compound & space group & functional & remark & calculated bandgap [eV] \\
\hline
intermetallic Fe2MnAl & P4/mmm, no. 123 & r²SCAN & - & 0.0 \\
C44H26 & P-1, no. 2 & HSE & - & 2.4 \\
thallium gold sulfide (TlAuS2) & P4/mbm, no. 127 & HSE & - & 0.4 \\
intermetallic HoAu3 & Pmmn, no. 59 & HSE & 4f levels left out & 0.0 \\
CoLa8BaSi6O26 & P1, no. 1 & r²SCAN+U & - & 4.0 \\
Ta2OCl8 & C2/m, no. 12 & HSE & - & 4.1 \\
UCs2SBr5 & I4mm, no. 107 & HSE & - & 2.8 \\
potassium silver manganese chloride (KAg2MnCl6) & P1, no. 1 & HSE & - & 0.0 \\
potassium thallium palladium oxide (K3TlPd3O8) & C2/m, no. 12 & r²SCAN & - & 0.6 \\
sodium strontium dysprosium fluoride (NaSr2DyF8) & I-4m2, no. 119 & HSE & 4f levels left out & 8.9 \\
cesium rubidium titanium sulfide (CsRbTiS3) & C2/m, no. 12 & HSE & - & 2.5 \\
ordered Sc0.5Al0.5N & Pmc2_1, no. 26 & GW (G0W0 from r²SCAN) & - & 4.5 \\
intermetallic MgNbIrCu & F-43m, no. 216 & r²SCAN & - & 0.0 \\
Na3NbO4 & P2/c & HSE & - & 5.6 \\
barium promethium indium sulfide (Ba2PmInS5) & Cmc2_1, no. 36 & r²SCAN+rVV10 & 4f levels left out & 2.0 \\
scandium nickel silicide (ScNi3Si2) & C2/m, no. 12 & r²SCAN & - & 0.0 \\